crystal; space group; method; result
ZrAc2Rb2S6; C2/m; r2SCAN+rVV10; "average Bader volume per Rb atom 29.4 Å^3; average Bader volume per Ac atom 25.1 Å^3; average Bader volume per Zr atom 12.9 Å^3; average Bader volume per S atom 35.5 Å^3"
YMo2Al4; I4/mmm; r2SCAN; "average Bader volume per Y atom 15.3 Å^3; average Bader volume per Mo atom 21.8 Å^3; average Bader volume per Al atom 15.4 Å^3"